DFT results

compound, space group, functional, remark, Y2Sc3In3N8–Y2Sc3Al3N8 mixing energy (Pmm2 endmembers as reference) [meV atom⁻¹]
ordered YSc1.5AlIn0.5N4, No. 25, DFT-PBEsol, doubtful: it includes the strain energy of another functional's geometry, 12.57